First-principles data

| Formula | Symmetry | System | Functional | Result |
|---|---|---|---|---|
| LiAgAl2Si2 | P-3m1 | - | GGA-PBE | average DOS within approximately ±0.2 eV of the Fermi level 0.165 states/eV per atom |
| PbSnPF | Amm2 | - | PW91 | average DOS within approximately ±0.2 eV of the Fermi level 0.245 states/eV per atom; Fermi-surface average of vF 5.252 10⁵ m/s |
| Mn3InC | Pm-3m | - | GGA-PBE | average DOS within approximately ±0.2 eV of the Fermi level 1.036 states/eV per atom; spin polarization ratio near the Fermi energy -56.19 %; maximum local spin moment 1.858 Bohr magnetons |
| Hf2CN | R-3m | -1% biaxial strain in the (0001) plane | GGA-PBEsol | average DOS within approximately ±0.2 eV of the Fermi level 0.220 states/eV per atom; Fermi-surface average of vF 9.100 10⁵ m/s; average in-plane stress (σxx + σyy)/2 (tensile > 0) -5.868 GPa |